Calculated properties

## CuAu-ordered Ga0.5Al0.5As (P-4m2)
PBE results
volume: 24 Å^3/atom

## CuAuO2 (R-3m)
r2SCAN results
volume: 14 Å^3/atom

## GaAl2As3 (P3m1)
GFN1-xTB (tight binding) results
volume: 22 Å^3/atom

## ordered Si0.5Sn0.5 (Cm), biaxially strained by +0.75% in the (001) plane
r2SCAN results
volume: 27 Å^3/atom